r2SCAN run on Mg4P2ClI (R-3m) finished: density = 3.051 g/cm³, mean distance to the nearest neighbour = 2.692 Å, lattice constant a = 3.935 Å, lattice constant c = 39.14 Å, mean distance from the Mg site to its first shell of neighbours = 2.696 Å
r2SCAN+rVV10 run on VPt2SSe5 (P3m1) finished: energy of formation = -0.6 eV per atom
AM05 run on Si (Pm-3m), +2.25% biaxial strain in the (001) plane finished: density of states within about 0.2 eV of the Fermi level = 0.429 states/eV per atom, mean Fermi velocity = 13.07 10⁵ m/s
r2SCAN run on CsCdSbP2 (C2/m) finished: mean distance from the Sb site to its 6 nearest neighbours = 3.254 Å
DD-RSH-CAM run on zinc-blende BeS (F-43m) finished: calculated band gap = 4.6 eV [measured: band gap = 5.5 eV]
PET-OMat-S (machine-learned potential) run on Sr4Ga6O12S (I-43m), +2.25% biaxial strain in the (001) plane finished: energy relative to the unstrained cell = 3.639 meV/atom, mean in-plane stress, positive in tension = 1.485 GPa
PBEsol run on Fe3Ru4Si (I4/mmm) finished: density of states within about 0.4 eV of the Fermi level = 0.856 states/eV per atom, largest spin moment on one atom = 2.662 μB
PBEsol run on MnAgIn2Te4 (I-42m), +3% biaxial strain parallel to (001) finished: volume = 33 Å³ per atom
MACE-MPA-0 (machine-learned potential) run on Mg4Ta2O9 (P-3) (remark: doubtful) finished: bulk modulus = 113 GPa
LDA run on AgCdAlTe3 (Cm), +0.8% biaxial strain in the (001) plane finished: mean electron mass = 0.07 electron masses
PBEsol run on V2WO8 (P1) finished: volume = 13 Å³ per atom
WC run on RuPd3Ge4 (Pm), (001) plane strained biaxially by +3%, remaining dimensions unchanged finished: calculated band gap = 0.0 eV
PBEsol run on Co3Pt5 (P4/mmm) (remark: doubtful) finished: magnetocrystalline anisotropy (positive for an easy axis) = -0.107 meV/atom, magnetocrystalline anisotropy per volume (positive for an easy axis) = -1.270 MJ/m³
WC run on CdCr2VO6 (R3) finished: density of states within about 0.2 eV of the Fermi level = 0.489 states/eV per atom, spin polarisation near the Fermi level = 99.99 %, largest spin moment on one atom = 2.569 μB
r2SCAN run on Fe3Ni (Pm-3n) finished: net moment = 2.3 μB per atom
PBEsol run on SrAu4In2 (I4/mmm) finished: energy of formation = -0.4 eV per atom
r2SCAN run on Nb2Se5 (Pmma) finished: energy of formation = -0.5 eV per atom
r2SCAN run on Pd5RhCo10 (C222) (remark: doubtful: it includes the strain energy of another functional's geometry) finished: energy of formation = 0.0 eV per atom
HSE06 run on NaMg2AlSeS3 (Cm), +1% biaxial strain in the (010) plane finished: calculated smallest direct gap = 4.171 eV, energy relative to the unstrained cell = 0.823 meV/atom, mean in-plane stress, positive in tension = 0.609 GPa
r2SCAN+D4 run on LuAu2 (P6/mmm), +2.4% uniaxial strain along [0001] finished: density of states within about 0.2 eV of the Fermi level = 0.551 states/eV per atom, mean Fermi velocity = 6.293 10⁵ m/s, uniaxial stress, positive in tension = 2.523 GPa
PBEsol run on TaTiMn4B2 (Amm2), +0.8% uniaxial deformation along [100] finished: calculated band gap = 0.0 eV
HSE06 run on KYIn2Cl6 (R3), ordered R3 structure with 60% unlike-atom pairs finished: volume = 35 Å³ per atom
optB88-vdW run on Ti12Cu3Ni (I4/mmm), +2% uniaxial deformation along [110] finished: density of states within about 0.4 eV of the Fermi level = 1.101 states/eV per atom
HSE06 run on NaAgZnSnS4 (I-4), +2% biaxial strain parallel to (100) finished: lattice constant c = 12.99 Å, density = 3.801 g/cm³, mean distance to the nearest neighbour = 2.453 Å, shortest distance from Zn to its first shell of neighbours = 2.377 Å, longest distance from Zn to its first shell of neighbours = 2.378 Å, strain normal to the (100) plane = -2.975 %
MACE-MPA-0 (machine-learned potential) run on Al3Ga4N4As3 (Imm2) (remark: doubtful: it relaxed to a cell whose proportions differ from the given one's by over 8%) finished: bulk modulus = 95 GPa
PBEsol run on Rh5Co (P-3m1) finished: net moment = 0.3 μB per atom
r2SCAN+rVV10 run on Sn2H2Cl4 (P21/c) finished: density = 3.218 g/cm³, mean distance to the nearest neighbour = 2.022 Å, lattice constant a = 7.535 Å, lattice constant b = 6.177 Å, lattice constant c = 8.831 Å, β of the conventional cell = 106.8 °
r2SCAN run on L21 Cu2MnSn, tetrahedral spin order (remark: doubtful) finished: energy relative to the parallel start = 76.95 meV per Mn atom
r2SCAN+D3(BJ) run on LiNCO (Cmcm) finished: calculated smallest direct gap = 6.186 eV
PBEsol run on Cs2InF5 (P4/mmm), -1.5% biaxial strain parallel to (001) finished: energy relative to the unstrained cell = 1.203 meV/atom, mean in-plane stress, positive in tension = -0.514 GPa
DSH run on MgVO3 (Cmcm), -2% biaxial strain parallel to (010) finished: calculated band gap = 7.0 eV
HSE12 run on ordered WMn2Ge0.5Si0.5 (P4/mmm) (remark: without LO-TO splitting) finished: top optical phonon = 386 cm⁻¹